First-principles data

Compound & Space group & experimental value & Method & Formation energy per atom [eV per atom] \\
\hline
manganese arsenide MnAs & Fm-3m & MnAs (P63/mmc): formation enthalpy -13.7 kcal/mol (298 K) & DFT (LDA) & 0.11 \\